| Crystal | System | Method | Remark | Result |
|---|---|---|---|---|
| amorphous Ga-Zn oxide (Ga:Zn = 1:2) | O atom (bonded to 4 Zn; 3.09 Å from the defect) at an O vacancy (charge 0; the missing O was bonded to 1 Ga and 2 Zn; nearest metals Zn at 1.3 Å, Ga at 1.6 Å, Zn at 1.7 Å, Zn at 3.4 Å and Ga at 3.5 Å) | LAK on r²SCAN geometries | such values missed their lab check; a learned potential made the glass | ¹⁷O C_Q 1.83 MHz |
| amorphous Ga-Zn oxide (Ga:Zn = 1:5) | O atom (bonded to 1 Ga and 3 Zn; 3.65 Å from the defect) at an O vacancy (charge 0; the missing O was bonded to 4 Zn; nearest metals Zn at 1.6 Å, Zn at 1.7 Å, Zn at 1.9 Å, Zn at 2.4 Å and Zn at 3.1 Å) | r2SCAN meta-GGA | such values missed their lab check; a learned potential made the glass | ¹⁷O C_Q 2.68 MHz; quadrupole asymmetry parameter η 0.31 |
| amorphous gallium-zinc oxide (5:1 Ga:Zn) | O atom (bonded to 3 Ga at 1.84 to 2.07 Å), pristine structure from quench run 7 | HSE06 on r²SCAN geometries | such values missed their lab check; a learned potential made the glass | ¹⁷O C_Q 5.30 MHz |
| amorphous mixed oxide of indium, gallium and zinc in the atomic proportions 2:1:3 | O atom (bonded to 3 In and 1 Ga; 3.58 Å from the defect) at interstitial H (charge +1; as a hydroxyl; nearest metals Ga at 2.2 Å, Zn at 2.4 Å, Zn at 2.6 Å, Ga at 2.9 Å and In at 2.9 Å) | LAK on r²SCAN geometries | such values missed their lab check; a learned potential made the glass | ¹⁷O C_Q 2.12 MHz |
| amorphous indium-zinc oxide (1:2 In:Zn) | O atom (bonded to 2 In and 2 Zn; 2.86 Å from the defect) at an O vacancy holding one H (charge -1; as H on metal; the missing O was bonded to 3 In and 1 Zn; nearest metals In at 2.2 Å, In at 2.2 Å, Zn at 2.3 Å, In at 2.3 Å and In at 3.1 Å) | r2SCAN meta-GGA | such values missed their lab check; a learned potential made the glass; it may ionize in a larger cell; metals trap two of the electrons, and in HSE06 such forms are almost never as stable as charge +1 | ¹⁷O C_Q -2.67 MHz; quadrupole asymmetry parameter η 0.62 |
| amorphous mixed oxide of indium, gallium and zinc in the atomic proportions 1:3:2 | O atom (bonded to 1 In and 2 Ga; 3.26 Å from the defect) at an O vacancy with one H 3.6 Å away (charge -1; as H on metal; the missing O was bonded to 1 Ga and 3 Zn; the metals nearest to the vacant site are Zn at 1.2 Å, Ga at 1.6 Å, Zn at 2.4 Å, Ga at 3.0 Å and Ga at 3.5 Å) | LAK on r²SCAN geometries | such values missed their lab check; a learned potential made the glass; metals trap two of the electrons, and in HSE06 such forms are almost never as stable as charge +1 | ¹⁷O C_Q 5.25 MHz |
| amorphous Ga2O3 | O atom (bonded to 3 Ga; 3.69 Å from the defect) at an O vacancy holding two H (charge 0; as two H on metals; the missing O was bonded to 3 Ga; nearest metals Ga at 1.6 Å, Ga at 2.0 Å, Ga at 2.1 Å, Ga at 3.0 Å and Ga at 3.6 Å) | r2SCAN meta-GGA | such values missed their lab check; a learned potential made the glass | ¹⁷O C_Q 3.96 MHz; quadrupole asymmetry parameter η 0.51 |
| amorphous mixed oxide of indium, gallium and zinc in the atomic proportions 5:1:3 | O atom (bonded to 4 In; 3.42 Å from the defect) at an O vacancy (charge +2; the missing O was bonded to 2 In and 2 Zn; nearest metals Zn at 2.4 Å, In at 2.6 Å, Zn at 2.6 Å, In at 2.7 Å and In at 3.3 Å) | LAK on r²SCAN geometries | such values missed their lab check; a learned potential made the glass; includes a lasting rearrangement of the glass | ¹⁷O C_Q 2.67 MHz |
| amorphous mixed oxide of indium, gallium and zinc in the atomic proportions 10:1:1 | O atom (bonded to 3 In and 1 Ga; 3.45 Å from the defect) at an O vacancy with one H 2.1 Å away (charge -1; as H on metal; the missing O was bonded to 3 In and 1 Zn; the metals nearest to the vacant site are In at 1.6 Å, In at 1.8 Å, Zn at 2.4 Å, In at 2.8 Å and In at 3.5 Å) | HSE06 on r²SCAN geometries | such values missed their lab check; a learned potential made the glass; it may ionize in a larger cell; metals trap two of the electrons, and in HSE06 such forms are almost never as stable as charge +1 | ¹⁷O C_Q 2.95 MHz |
| amorphous mixed oxide of indium, gallium and zinc in the atomic proportions 1:1:4 | O atom (bonded to 1 In and 3 Zn; 2.98 Å from the defect) at an O vacancy (charge 0; the missing O was bonded to 1 In and 3 Zn; nearest metals Zn at 1.5 Å, Zn at 1.6 Å, Zn at 1.6 Å, In at 2.4 Å and Zn at 3.6 Å) | HSE06 on r²SCAN geometries | such values missed their lab check; a learned potential made the glass | ¹⁷O C_Q -3.41 MHz |
| amorphous indium-gallium oxide (1:5 In:Ga) | O atom (bonded to 1 In and 2 Ga; 3.97 Å from the defect) at an O vacancy holding one H (charge -1; as H on metal; the missing O was bonded to 3 Ga; nearest metals Ga at 2.0 Å, Ga at 2.2 Å, Ga at 2.2 Å, Ga at 3.4 Å and In at 3.5 Å) | LAK on r²SCAN geometries | such values missed their lab check; a learned potential made the glass; it may ionize in a larger cell; metals trap two of the electrons, and in HSE06 such forms are almost never as stable as charge +1 | ¹⁷O C_Q 4.43 MHz |
| amorphous InGaZnO4 (cooled at 3 K/ps) | O atom (bonded to 1 In, 1 Ga and 1 Zn; 3.32 Å from the defect) at an O vacancy holding one H (charge +1; as H on metal; the missing O was bonded to 1 In, 1 Ga and 1 Zn; nearest metals Ga at 1.9 Å, Zn at 1.9 Å, In at 2.2 Å, Ga at 3.5 Å and Ga at 3.5 Å) | r2SCAN meta-GGA | such values missed their lab check; a learned potential made the glass | ¹⁷O C_Q 4.94 MHz; quadrupole asymmetry parameter η 0.89 |
| amorphous indium-zinc oxide (1:3 In:Zn) | O atom (bonded to 2 In and 2 Zn at 1.92 to 2.23 Å), pristine structure from quench run 7 | HSE06 on r²SCAN geometries | such values missed their lab check; a learned potential made the glass | ¹⁷O C_Q -1.65 MHz |
| amorphous indium-zinc oxide (2:1 In:Zn) | O atom (bonded to 3 In and 1 Zn; 3.32 Å from the defect) at interstitial H (charge +1; as a hydroxyl; nearest metals In at 2.6 Å, In at 2.6 Å, In at 2.6 Å, In at 2.7 Å and Zn at 2.8 Å) | LAK on r²SCAN geometries | such values missed their lab check; a learned potential made the glass; includes a lasting rearrangement of the glass | ¹⁷O C_Q -2.09 MHz |
| amorphous mixed oxide of indium, gallium and zinc in the atomic proportions 1:2:1 | O atom (bonded to 1 Ga and 3 Zn; 3.23 Å from the defect) at interstitial H (charge +1; as a hydroxyl; nearest metals Zn at 2.2 Å, Zn at 2.6 Å, Ga at 2.7 Å, Ga at 2.8 Å and In at 2.9 Å) | r2SCAN meta-GGA | such values missed their lab check; a learned potential made the glass; the sign means little, as η is near 1 | ¹⁷O C_Q 1.76 MHz; quadrupole asymmetry parameter η 0.96 |
| amorphous In-Zn oxide (In:Zn = 5:1) | O atom (bonded to 4 In; 3.53 Å from the defect) at interstitial H (charge -1; as H on metal; nearest metals In at 1.9 Å, In at 2.0 Å, In at 2.9 Å, In at 3.1 Å and In at 3.3 Å) | LAK on r²SCAN geometries | such values missed their lab check; a learned potential made the glass; usually not the lowest form at this charge; includes a lasting rearrangement of the glass | ¹⁷O C_Q -2.30 MHz |